DFT results

ordered Hf0.25Zr0.125Ti0.625N in R3m, substitutional C on the N site (site 2 of 8), 4.17% C-doped; DFT-r2SCAN; a: 3.086 Å; lattice parameter c: 60.41 Å; average of the 6 shortest interatomic distances from the doping site: 2.122 Å; lattice volume change on a per-atom basis: 0.258 %
AgMg7Si4 in Cm, two widely spaced dopants; DFT-r2SCAN; a: 14.02 Å; b: 8.207 Å; lattice parameter c: 10.60 Å; d_min(Ag–Ag): 4.104 Å